Simulation summary

When ScPtIn [P-62m, no. 189] is calculated with r²SCAN, the density ρ is 10.12 g cm⁻³, the formation energy ΔEcp relative to the most competing phases is -31 meV/atom, the cohesion energy is 5.06 eV/atom and the density of states at the Fermi level is 0.75 per eV per atom.

We ran r²SCAN on the (001) surface of NiAl12 [I4/mmm] (no spin) and found that its surface formation energy is 1.1 J m⁻².

When Cd3BeTe4 [I-42m, no. 121] is calculated with r²SCAN, the density ρ is 5.63 g cm⁻³, the formation energy ΔEcp relative to the most competing phases is 19 meV/atom and the cohesion energy is 2.54 eV/atom.

When Zr3Pd7 [Pmmm, no. 47] (NSP calculation) is calculated with r²SCAN, the ΔHf is -0.8 eV/atom.